Computed values

Ni3Ru2Al3 (Pmm2) was studied in GGA-PBEsol, where its average DOS within approximately ±0.2 eV of the Fermi level equals 0.918 states/eV per atom.
Within WC, IrCuAl (F-43m, #216) is found to have an average DOS within approximately ±0.2 eV of the Fermi level of 0.450 states/eV per atom and an average band velocity magnitude at EF of 4.954 10⁵ m/s.
Within MS2, AuCuNiSn (Pmn2_1, #31) is found to have an average DOS within approximately ±0.2 eV of the Fermi level of 0.445 states/eV per atom.
Ta3W3N4 (P4mm, #99) (+2.25% uniaxial strain along [001]) was studied in WC, where its average DOS within approximately ±0.2 eV of the Fermi level equals 0.265 states/eV per atom.
Within r2SCAN+SOC, CoNi3Ge2Si2 (Pm, #6) (+2.25% shear strain between [001] and [010]) is found to have an average DOS within approximately ±0.2 eV of the Fermi level of 0.265 states/eV per atom.
Within revTPSS, CaIn2 (P6_3/mmc, #194) (+2.4% biaxial strain in the (0001) plane) is found to have an average DOS within approximately ±0.2 eV of the Fermi level of 0.197 states/eV per atom.
Cu5S3Se2 (R3m) was studied in rSCAN, where its average DOS within approximately ±0.2 eV of the Fermi level equals 0.837 states/eV per atom.
LuGaGe (P-6m2) (on the lattice of NdGaGe) was studied in GGA-PBE, where its average DOS within approximately ±0.2 eV of the Fermi level equals 0.488 states/eV per atom and its average band velocity magnitude at EF equals 5.966 10⁵ m/s.
Within GGA-PBEsol, LaGeSn (I-4m2, #119) is found to have an average DOS within approximately ±0.2 eV of the Fermi level of 0.414 states/eV per atom.
Within GGA-PBEsol, InAlAsSb (R3m, #160) (on the lattice of GaAlAsSb) (remark: doubtful) is found to have an average DOS within approximately ±0.2 eV of the Fermi level of 0.050 states/eV per atom.
Within r²SCAN, Ag3Zn3Sn2 (Pm) (+1% biaxial strain in the (010) plane) is found to have an average DOS within approximately ±0.2 eV of the Fermi level of 0.280 states/eV per atom.
L12 ScIr3 (Pm-3m, #221) (on the lattice of ScPt3) was studied in GGA-PBEsol, where its average DOS within approximately ±0.2 eV of the Fermi level equals 1.063 states/eV per atom and its average band velocity magnitude at EF equals 3.892 10⁵ m/s.
Within GGA-PBE, WVC2 (Pmm2) (-2.25% biaxial strain in the (100) plane, other dimensions held) is found to have an average DOS within approximately ±0.2 eV of the Fermi level of 0.700 states/eV per atom, an average band velocity magnitude at EF of 3.151 10⁵ m/s, a strain energy per atom of 24.90 meV/atom and a ⟨σ∥⟩ (tension positive) of -18.64 GPa.
Within r²SCAN, A15 Ta3Si (Pm-3n) is found to have an average DOS within approximately ±0.2 eV of the Fermi level of 1.012 states/eV per atom, a modulus of rigidity (Hill average) of 82.49 GPa, a VRH-averaged elastic modulus E of 218.6 GPa, an elastic stiffness coefficient c11 of 356.8 GPa, an elastic stiffness coefficient c12 of 133.5 GPa and an elastic stiffness coefficient c44 of 67.26 GPa.
Within r2SCAN+rVV10, Ti2ZnSn (Pmmm, #47) (at 6 GPa) is found to have an average DOS within approximately ±0.2 eV of the Fermi level of 0.639 states/eV per atom and an average band velocity magnitude at EF of 3.728 10⁵ m/s.
Within r²SCAN, Ta2AsP (Imm2, #44) (+4.5% uniaxial strain along [010]) (remark: doubtful: the average over energy may be far from the value at the Fermi level itself, and can even change the other way) is found to have an average DOS within approximately ±0.2 eV of the Fermi level of 0.125 states/eV per atom.
TaReMo2P4 (Pmm2) was studied in r²SCAN, where its average DOS within approximately ±0.2 eV of the Fermi level equals 0.342 states/eV per atom.
Within GGA-PBE, TiGeSi (Fdd2) (+0.8% biaxial strain in the (001) plane) is found to have an average DOS within approximately ±0.2 eV of the Fermi level of 0.369 states/eV per atom, a strain energy per atom of 2.198 meV/atom and a ⟨σ∥⟩ (tension positive) of 2.854 GPa.
Within GGA-PBEsol, potassium hexachlorotantalate(IV) (Fm-3m, #225) (at 0.5 GPa) is found to have an average DOS within approximately ±0.2 eV of the Fermi level of 0.756 states/eV per atom.
PtIrSi (Pm, #6) was studied in r²SCAN, where its average DOS within approximately ±0.2 eV of the Fermi level equals 0.545 states/eV per atom.
HfZrWC (P-6m2, #187) (on the lattice of HfTiWC) was studied in vdW-DF2, where its average DOS within approximately ±0.2 eV of the Fermi level equals 0.826 states/eV per atom.
Sr2Zr2TeSe5 (Amm2, #38) was studied in GGA-PBEsol (remark: doubtful), where its average DOS within approximately ±0.2 eV of the Fermi level equals 0.220 states/eV per atom.
Within GGA-PBE, Mo2RhNiAl4 (R-3m) (at 4 GPa) is found to have an average DOS within approximately ±0.2 eV of the Fermi level of 1.084 states/eV per atom.
ZrV2SSe5 (P3m1) (-2.4% biaxial strain in the (0001) plane) was studied in PBE+D3(BJ), where its average DOS within approximately ±0.2 eV of the Fermi level equals 0.452 states/eV per atom, its degree of spin polarisation around EF equals 5.02 %, its maximum local spin moment equals 0.778 Bohr magnetons, its strain energy per atom equals 7.604 meV/atom and its ⟨σ∥⟩ (tension positive) equals -2.361 GPa.